Computed values

Crystal & Symmetry & Case & Theory & Result \\
\hline
GaS & - & two-dimensional structure & PBE & in-plane ⟨Y_2D⟩ 79.47 N/m \\
cubic PbVO3 & - & AFM, alternating (111) planes & r²SCAN & D(E) averaged from about 0.4 eV below to about 0.4 eV above E_F 0.456 states/eV per atom; maximum local spin moment 0.484 μB \\
PtSn & Pm-3m & on the lattice of CoSn & PBEsol & D(E) averaged from about 0.2 eV below to about 0.2 eV above E_F 0.275 states/eV per atom; Fermi velocity averaged over the Fermi surface 10.77 10⁵ m/s; G_VRH 37.25 GPa; Hill-averaged Young's modulus 108.3 GPa; elastic stiffness coefficient c11 396.7 GPa; elastic stiffness coefficient c12 382.2 GPa \\
Ti3Mn & Pm-3m, cubic & - & PBEsol & min. optical phonon freq. at Γ (imag. as negative) 119.5 1/cm \\